Simulation summary

r2SCAN run on orthorhombic Y6Ni2Zn (No. 71) finished: shear modulus G = 24.5 GPa, Young's modulus of elasticity = 64.5 GPa, Poisson's ratio ν = 0.32, calculated density = 5.34 g/cm³, bulk modulus B = 58.7 GPa, universal elastic anisotropy index = 0.26